Simulation summary

[r2SCAN] reconstruction of clean monoclinic HfO2(001) in which 2 F were then put in place of O at 11.4 per nm², recoil ejection of HfF from the surface, kick along the outward surface normal applied to HfF as a unit, bridging ligands included, 2 Hf-O, 4 Hf-F and 1 F-Hf surface bonds, Hf 1.22 Å beneath the topmost atom, 1.06 nm² supercell, T = 0 K: pre-recoil average Bader net charge of the fluorine atoms bonded to it = -0.75 e, pre-recoil average Bader net charge of the hafnium atoms bonded to it = 2.72 e, pre-recoil average Bader net charge of the oxygen atoms bonded to it = -1.25 e